Computed values

Formula; Space group; System; Functional; Remark; Result
SrSn₃Se₄; R3̄m; -; r2SCAN+rVV10; -; "volumetric mass density 5.61 g/cm3; decomposition energy (negative if stable) 63 meV atom⁻¹; cohesive energy 3.76 eV per atom"
(001) Tl₂TeO₂F₄ surface; C2/m; -; HSE06, as a correction to r2SCAN+rVV10; the crystal distorts in a learned potential; "ionization energy of the lowest-energy surface (HSE06) 7.92 eV; E_vac − E_C (HSE06) 3.22 eV"
Pd₆CuSn₂; C2/m; -; r2SCAN; -; enthalpy of formation -0.4 eV per atom
Sb₄As₃; R3̄m; without spin polarization; r2SCAN+rVV10; -; "volumetric mass density 6.31 g/cm3; cohesive energy 2.84 eV per atom; DOS at the Fermi level 0.147 per eV per atom"
Sc₄GeS₂; R3̄m; -; r2SCAN; -; enthalpy of formation -1.4 eV per atom
NiPt₄; I4/m; -; r2SCAN; -; formation energy of the most stable exchange antisite pair -0.16 eV
Hf₂TiN; P6₃/mmc; -; r2SCAN+rVV10; the magnetic order is undecided; "highest magnetic moment on any atom 0.17 Bohr magnetons; μ_0M 0.00 T; Fermi-level spin polarization magnitude 0.00 %; magnetic energy difference ΔE = E_other − E_FM (lowest-energy other order) -0.5 meV per magnetic atom"
Heusler LiNi₂Ge; -; -; r2SCAN; -; "shear modulus of elasticity 45 GPa; E 122 GPa"
(0001) MgSiTeO₆ surface; P3̄1c; -; r2SCAN; may be polar; γ_surf 2.5 J/m2
Rb₂Be₂Si₂O₇; Pnn2; -; r2SCAN; -; "shallow-donor binding energy in the hydrogenic effective-mass approximation 303.87 meV; hydrogenic donor radius 4.5 Å; static permittivity ε_s in the screened Coulomb potential of a point charge 5.9"
(0001) SmMn₆Sn₆ surface; P6/mmm; -; RPBE; -; γ_surf 0.9 J/m2
CoGe53; F-43m; -; r2SCAN; -; enthalpy of formation 0.0 eV per atom
Hf₃Ag₄Ga₄; Immm; neutral Hf vacancy; r2SCAN; -; ΔM_tot per vacancy 0.00 Bohr magnetons
SrPdIn₂; Cmcm; -; r2SCAN; -; "volumetric mass density 7.12 g/cm3; decomposition energy (negative if stable) -27 meV atom⁻¹; cohesive energy 3.37 eV per atom; DOS at the Fermi level 0.40 per eV per atom"
DyWO4; P2/c; -; HSE06+D3; -; "volumetric mass density 9.61 g/cm3; decomposition energy (negative if stable) 60 meV atom⁻¹"
lithium scandium double tungstate (LiScW₂O₈); C2/c; -; HSE06; -; "calculated E_g (direct) 4.94 eV; calculated E_g (with SOC) 4.88 eV"